Simulation summary

crystal & symmetry & system & method & remark & result \\
\hline
scission of chemisorbed SiO into O and Si adatoms on Si-terminated CoSi$_{2}$(111) & - & - & harmonic transition-state theory on RPBE//rev-vdW-DF2 & - & lg(k$_{fwd}$/s⁻¹) at 200 °C 1.9; lg(k$_{fwd}$/s⁻¹) at 300 °C 3.8; lg(k$_{fwd}$/s⁻¹) at 400 °C 5.2; 300 °C reverse rate constant per site at unit coverages, log10(k/s⁻¹) 8.6; log10 of the reactive uptake coefficient per gas-surface collision at T = 300 °C 0.0 \\
rutile SnO$_{2}$ & - & substitutional Ti impurity at the Sn site, charge +1, spin 1/2, about C2v symmetry, nucleus: O with 2 Sn at 2.20 Å and 1 Ti at 2.21 Å, with the most spin & PBEsol on HSE06 geometries & - & ¹⁷O Fermi contact term -16.3 MHz; anisotropic ¹⁷O hyperfine coupling constant b (A∥ = a + 2b) -62.7 MHz; e²qQ/h for ¹⁷O -2.74 MHz; integrated spin magnetization in the atom's Voronoi volume 0.442 electrons \\
C14 Laves phase Mg$_{2}$Ba & - & r2SCAN-optimized geometry & LAK + Boltzmann transport with a constant mean free path & not checked against measurements & Δρ$_{⊥}$/ρ$_{0}$ (orbital, averaged over three axes, Bλ = 100 T·nm) 2.8 %; Δρ$_{⊥}$/ρ$_{0}$ (orbital, averaged over three axes, Bλ = 1000 T·nm) 74 %; relative resistivity change from orbital motion in a longitudinal magnetic field, averaged over three axes at Bℓ = 100 T nm 1.1 %; relative resistivity change from orbital motion in a longitudinal magnetic field, averaged over three axes at Bℓ = 1000 T nm 16 % \\
InGaZnO$_{4}$ in a low-density amorphous state at 5.24 g/cm³ & - & Zn atom (neighbours O at 1.87, 1.89, 2.09 and 2.12 Å; nearest metal In at 2.93 Å; 2.89 Å from the defect) at interstitial H (charge +1; as a hydroxyl; nearest metals In at 2.8 Å, Zn at 2.9 Å, In at 3.0 Å, Zn at 3.0 Å and In at 3.1 Å) & r²SCAN & not checked against measurements; a learned potential made the glass; includes a lasting rearrangement of the glass; without the cell's charged background, about 0.2 eV higher per unit of positive charge; with the core hole its sign may differ & Zn 1s BE shift (initial state only) vs. mean Zn BE of the defect-free film 0.07 eV; initial-state Zn 1s core-level binding energy shift relative to the same atom in the defect-free structure 0.33 eV \\
SiCl$_{2}$I$_{2}$(a) → SiCl$_{2}$I(a) + I(a) on the Si-terminated (110) face of Mo$_{3}$Si & - & - & r²SCAN+rVV10//rev-vdW-DF2 & the same calculation in rev-vdW-DF2 missed its lab check; the barrier may be too low, as DFT didn't follow the whole path; the saddle is mainly another motion than the bond's breaking & intrinsic activation energy of the surface step, from the adsorbed reactant 0.23 eV; transition-state level on the energy profile, with the gas-phase reactant as zero -1.82 eV \\
c-Si & - & substitutional Re, total magnetic moment 1 μB for q = 0 and 0 μB for q = -1 & DD-r²SCAN & such values missed their lab check & vertical transition energy for radiative electron capture, initial charge state 0 0.65 eV; vertical defect-to-conduction-band transition energy, initial charge -1 0.76 eV; vertical emission energy for radiative hole capture at charge state -1 0.39 eV; Franck-Condon photoionization energy for hole release from charge 0 0.49 eV \\
RhCp(CO)2 adsorbed on Si-terminated MnP-type RhSi(011) (axes b < a < c) & - & - & rev-vdW-DF2 & some starts fell apart, so it may be short-lived & ΔE$_{ZPE}$ upon adsorption -0.01 eV; net Bader charge of the adsorbate -0.41 e; work function shift on adsorption at 1 adsorbate per 1.58 nm² -0.45 eV; wavenumber of the stiffest harmonic adsorbate mode 3163 cm^-1 \\
C$_{2}$H$_{2}$(ads) on O-precovered Mo(110) with an O areal density of 10.7 × 10^14 cm⁻² & - & supercell area of 1.12 nm² & r²SCAN+rVV10//rev-vdW-DF2 & the same calculation in rev-vdW-DF2 missed its lab check on clean surfaces; the layer has a lower arrangement that the search missed & adsorption energy ΔE$_{ads}$ (exothermic negative) -3.73 eV; ΔE$_{ads}$ relative to the clean surface (positive = weaker adsorption) 0.73 eV \\
clean (0001) surface of ruthenium & - & tetrakis(ethylmethylamido)hafnium adsorbed, surface cell area 1.01 nm² & transition-state theory on rev-vdW-DF2//r²SCAN+rVV10 & this method missed its lab check on desorption; crowded by its periodic images & Arrhenius activation energy E$_{a}$,des for desorption of the intact molecule, T = 250 °C 3.10 eV; log10 of the first-order rate constant for molecular desorption in s⁻¹ at 150 °C -13.2; log10 of the first-order rate constant for molecular desorption in s⁻¹ at 250 °C -6.1; log10 of the first-order rate constant for molecular desorption in s⁻¹ at 350 °C -1.3; log10 of the first-order rate constant for molecular desorption in s⁻¹ at 450 °C 2.1 \\
single gas-phase pair of neutral Ga and Y atoms & - & lowest-energy state found, separate α and β spatial orbitals & scalar-relativistic r²SCAN & spin-contaminated, so the true ground state's may differ & net number of unpaired spins at a separation of 2.4 Å 2 \\
the gas-phase reaction Zr(NHtBu)(NMe2)3 → Zr(NH2)(NMe2)3 + Me2C=CH2 & - & - & transition-state theory on CCSD(T)//PBE0-D3(BJ) & not checked against measurements & log10 k$_{uni}$ (s⁻¹) in the high-pressure limit at 200 °C -18.2; log10 k$_{uni}$ (s⁻¹) in the high-pressure limit at 300 °C -12.7; log10 k$_{uni}$ (s⁻¹) in the high-pressure limit at 400 °C -8.9 \\
gas-phase reaction AlBrCl2 → AlCl2 + Br & - & - & PBE0-D3(BJ) & not checked against measurements & heat of reaction, ΔH, at 298 K 401.5 kJ mol⁻¹; ΔS$_{rxn}$ (298 K, 1 bar) 131 J/(mol K) \\
a free-standing (110) film of 6 cation layers cut from tetragonal (P42/nmc) ZrO2 & - & indexed on a 3.6 × 3.6 × 5.2 Å cell, with 1 × (O replaced by NH) on each face per 26 Å² cell & HSE06 on r²SCAN+rVV10 geometries & not checked against measurements & E(parent bulk) − E(monoclinic P21/c bulk) 95.3 meV per cation \\
a-Si$_{3}$N$_{4}$ surface bearing 4.3 NH$_{2}$ groups and 4.3 NH groups per nm² & - & (dimethylamino)dimethyl(octyl)silane adsorbed, A = 2.33 nm², P = 10 Pa & transition-state theory on r²SCAN+rVV10 & not checked against measurements; one patch of a glass that a learned potential made; the slab has a lower form & lg θ$_{eq}$ for molecular adsorption at 250 °C, with no reactions considered -6.4 \\
gaseous MoO2(acac)⁻ & - & triplet, anion of: (acetylacetonato)dioxomolybdenum & r²SCAN-D4//ωB97X-D3(BJ) & the singlet is spin-contaminated, so the true gap is probably about twice this; a ground state's spin is unsure & ΔE$_{elec}$(singlet − triplet) 0.05 eV \\
TiCl adsorbed on Si-terminated C54-TiSi2(111) & - & - & r²SCAN+rVV10//rev-vdW-DF2 & the same calculation in rev-vdW-DF2 missed its lab check & reaction energy of formation from solid titanium, gaseous HCl and gaseous H$_{2}$ -2.52 eV \\
vertical heterostructure of one PtSe$_{2}$ monolayer on one polar α-In$_{2}$Se$_{3}$-type Ga$_{2}$S$_{3}$ monolayer & - & (1×1)/(1×1) cell, lattice mismatch taken up by the polar layer, its dipole and fourfold-coordinated side facing PtSe$_{2}$ & rev-vdW-DF2 & not checked against measurements & PtSe$_{2}$ VBM with respect to the vacuum level below the polar layer -6.973 eV; CBM of PtSe$_{2}$ relative to the CBM of the polar layer -0.127 eV; PtSe$_{2}$ CB edge vs. vacuum below the polar layer -5.676 eV \\
low quartz (SiO$_{2}$) & - & H interstitial defect complexed with a substitutional As impurity at the Si site, -1 charge state, S = 1/2, symmetry close to C1 & PBEsol on HSE06 geometries & this charge is never the stable one & N↑ − N↓ summed over all As atoms 0.65 electrons; N↑ − N↓ summed over all H atoms 0.02 electrons; N↑ − N↓ summed over all O atoms 0.31 electrons; N↑ − N↓ summed over all Si atoms 0.02 electrons \\
amorphous In-Ga-Zn oxide (In:Ga:Zn = 2:3:1) & - & Zn atom (bonded to 4 O at 1.98 to 1.99 Å), defect-free, quenched sample 2 & r²SCAN & such values missed their lab check; a learned potential made the glass & ⁶⁷Zn C_Q 3.0 MHz; asymmetry parameter of the nuclear quadrupole interaction 0.50 \\
single V atom on defective monolayer h-BN (free-standing, single B vacancy) & - & at the energy maximum along the penetration reaction coordinate & r²SCAN+rVV10 & - & deformation energy, E$_{def}$, of the 2D sheet 0.84 eV \\
dissociative electron attachment to gas-phase FeI(CO)$_{3}$ producing FeI(CO)$_{2}$⁻ and CO & - & - & r²SCAN-D4//ωB97X-D3(BJ) & not checked against measurements; the double hybrid and the other functionals disagree; a ground state's spin is unsure & thermodynamic energy threshold E$_{thr}$ at 0 K -1.21 eV \\
NiAl & Pm-3m & Pt migration by the vacancy mechanism, on Ni's site, paired with a vacancy of Ni & r²SCAN & this method missed its lab check & extrinsic diffusion activation energy (fixed vacancy concentration) 2.95 eV \\
gas-phase reaction SnH3(OH) → SnH3 + OH & - & - & r²SCAN-D4//PBE0-D3(BJ) & not checked against measurements & BDE_298 364.1 kJ mol⁻¹ \\
zinc-blende Ge$_{0.5}$Si$_{0.5}$ & - & substitutional Zr impurity at the Ge site, ordered structure, neutral charge state, off-center Zr, defect concentration 1×10²⁰ cm⁻³ & HSE06 (partly with r²SCAN force constants) + T-matrix and Boltzmann transport & the same calculation in r2SCAN missed its lab check; from a small supercell, whose images affect the defect strongly; the real, disordered material conducts heat much less well & κ$_{L}$ (300 K, defect mass perturbation only) 119 W/(m·K); κ$_{lat}$ at room temperature with the defect modeled as a pure force-constant perturbation 45.0 W/(m·K) \\